First-principles data

According to ωB97X-D3(BJ), the transition state of the gas-phase protolysis GeClF3 + HF → GeF4 + HCl (singlet path) has a bond-forming H···Cl distance of 1.56 Å and a Mayer bond index for the forming H-Cl bond of 0.49.